Task: estimate the ωB97X-D3(BJ) result for the gas-phase ligand-exchange TS for RhF6 + In(CH3)3 → Rh(CH3)F5 + In(CH3)2F (quartet path, step 2 of 2).
Answer: Rh–F distance (bond broken in the reaction) 2.45 Å, Mayer bond order for the rhodium–fluorine bond that undergoes cleavage in the reaction 0.21, In–C distance (bond broken in the reaction) 4.67 Å, Mayer bond order for the indium–carbon bond that undergoes cleavage in the reaction 0.00, rhodium–carbon distance for the bond that the reaction forms 2.99 Å and Mayer bond order of the new Rh–C bond made by the reaction 0.20